First-principles data

C9Fe3O9Te2 in P-1, #2 (at 1.5 GPa) was studied in B1WC, where its computed band gap equals 2.68 eV.
Within HSE06@PBE, CdHgZn2Te4 in Cm (+1% biaxial strain in the (001) plane) is found to have a computed band gap of 1.00 eV.
LiRuBi2O6 in R3, #146 was studied in r²SCAN (remark: not the ground state), where its hole mass (harmonic mean over directions) equals 1.286 m_e and its largest spin moment on one atom equals 1.958 μB.
Sc5CoGa4 in P4/mmm, #123 (-3% biaxial strain in the (001) plane) was studied in MS-PBEl, where its magnetic moment equals 0.08 μB per atom.